PdZn3Al12 [P4/mmm] / r²SCAN / resistivity times mean free path along worst axis 10.1 ×10⁻¹⁶ Ω m²
rhombohedral MgTl2GeCl6 [R-3, #148] / r²SCAN+rVV10 / volume 25.7 Å³/atom
monoclinic PtZr2Ge [P21/m, #11] / r²SCAN / computed band gap with spin-orbit coupling 0.00 eV
CaSn(PO4)2 [C2/c] / r²SCAN / nearest neighbours (P–O) 1.50 Å / nearest neighbours (Sn–O) 1.99 Å / nearest neighbours (Ca–O) 2.40 Å